{"compound": "Ir2Sn4GeSi", "space_group": "#4", "method": "DFT (LDA)", "incompressibility [GPa]": 98}